Calculated properties

Task: estimate the r²SCAN result for Zr2Al3C4 (space group P63/mmc).
Answer: ρλ product 27.2 10⁻¹⁶ Ω m², (ρλ)_min (best transport axis) 18.4 10⁻¹⁶ Ω m², product of bulk resistivity and mean free path along the least favourable axis 835.8 10⁻¹⁶ Ω m² and charge-current spin polarization Pj (majority spin positive) 0.00 %

Q: What does r²SCAN give for the (011) surface of Th2Al3Si4 (space group Cmce)?
A: The surface formation energy is 1.07 J m-2.

Task: estimate the r²SCAN+U result for FeCa2O4 (space group #64).
Answer: density 3.98 g/cc, decomposition energy ΔEd (compound minus competing phases) 1 meV atom⁻¹ and density of states at the Fermi energy 0.09 per eV per atom

Q: What does r²SCAN give for a (011) slab of Cu4Nd3Ge4 (space group #71)?
A: The surface formation energy is 1.23 J m-2.

Task: estimate the r²SCAN result for Au3KGe (space group #129).
Answer: net magnetization 0.00 μ_B/atom

Q: What does HSEsol give for Hg27AsS26 (space group F-43m)?
A: The V/N is 25.1 Å³ per atom.

Task: estimate the r²SCAN+rVV10 result for the (10-2) surface of CsAgZrTe3 (space group P21/m).
Answer: surface formation energy 0.38 J m-2

Q: What does r²SCAN give for a V_O⁰ center in Li2SiO3 (space group #36) (O-rich)?
A: The formation energy E_f is 6.11 eV.

Q: What does r²SCAN+rVV10 give for a (100) slab of Pd5Se8 (space group #216)?
A: The surface formation energy is 0.59 J m-2.

Q: What does r²SCAN give for Li2PbGeS4 (space group I-42m)?
A: The net magnetization is 0.00 μ_B/atom.

Q: What does r²SCAN+rVV10 give for La2Ba2Se5 (space group #64)?
A: The incompressibility is 52 GPa.

Q: What does r²SCAN+rVV10 give for Sr3Ga2As4 (space group C2/c)?
A: The hydrogenic donor ionization energy ED is 19.5 meV, the hydrogenic donor radius is 21.6 Å and the static permittivity εs in the screened Coulomb potential of a point charge is 16.9.